With HSE, we obtain for B₂AlP₂As (I4̄m2) a calculated smallest valence-to-conduction band gap at the same k-point of 1.484 eV.
Calculations on GaS (Pnnm) with GLLB-SC yield a calculated smallest valence-to-conduction band gap at the same k-point of 3.450 eV. Experimentally, GaS (P63/mmc) has a smallest direct gap of 2.8 eV (298 K, approximate one-photon absorption edge).
Calculations on In₂SrBa₂AsP₃ (Cm) with HSE yield a calculated smallest valence-to-conduction band gap at the same k-point of 0.919 eV.
With r2SCAN0, we obtain for ordered CaS₀.₅Se₀.₅ (P4/mmm) (+1.5% biaxial strain in the (001) plane, other dimensions held) a calculated smallest valence-to-conduction band gap at the same k-point of 4.260 eV.